{"formula": "Ga₃Al₄PAs₆", "sg": "Cm, no. 8", "case": "neutral As antisite on the Al site (As_Al) (site 1 of 4), 42-atom cell", "xc": "PBEsol", "average displacement of first-nearest-neighbor atoms away from the defect site [Å]": 0.124, "greatest distance moved by any host atom [Å]": 0.132}
{"formula": "ordered Zr₀.₅Ti₀.₅GeO₄", "sg": "Immm, no. 71", "case": "neutral Zr vacancy defect (Vac_Zr), 48-atom cell", "xc": "PBEsol", "average displacement of first-nearest-neighbor atoms away from the defect site [Å]": 0.040, "greatest distance moved by any host atom [Å]": 0.230}
{"formula": "WC-type NbN", "case": "neutral Nb vacancy defect (Vac_Nb), 36-atom cell", "xc": "LDA", "average displacement of first-nearest-neighbor atoms away from the defect site [Å]": 0.112, "greatest distance moved by any host atom [Å]": 0.158}
{"formula": "Sb2SSeI2", "sg": "Pmn21", "case": "neutral S vacancy, 24-atom cell", "xc": "PBE+D3(BJ)", "average displacement of first-nearest-neighbor atoms away from the defect site [Å]": -0.166, "greatest distance moved by any host atom [Å]": 0.479}
{"formula": "Sn₃GeSi₂", "sg": "P3m1, no. 156", "case": "neutral Sn vacancy defect (Vac_Sn) (next to 3 Ge and 1 Sn), 24-atom cell", "xc": "PBE", "average displacement of first-nearest-neighbor atoms away from the defect site [Å]": -0.223, "greatest distance moved by any host atom [Å]": 0.407}
{"formula": "barium scandium tantalum oxide Ba₂ScTaO₆", "sg": "P4/mmm, no. 123", "case": "neutral O vacancy defect (Vac_O) (next to 2 Sc), 30-atom cell", "xc": "PBE", "average displacement of first-nearest-neighbor atoms away from the defect site [Å]": 0.097, "greatest distance moved by any host atom [Å]": 0.172}
{"formula": "In₂GaPAs₂", "sg": "Imm2, no. 44", "case": "neutral As vacancy defect (Vac_As) (next to 2 Ga and 2 In), 30-atom cell", "xc": "PBEsol", "average displacement of first-nearest-neighbor atoms away from the defect site [Å]": -0.151, "greatest distance moved by any host atom [Å]": 0.602}
{"formula": "Zr₆AlSiC₄", "sg": "P6̄m2, no. 187", "case": "neutral Zr vacancy defect (Vac_Zr) (site 2 of 3), 36-atom cell", "xc": "PBEsol", "average displacement of first-nearest-neighbor atoms away from the defect site [Å]": 0.166, "greatest distance moved by any host atom [Å]": 0.736}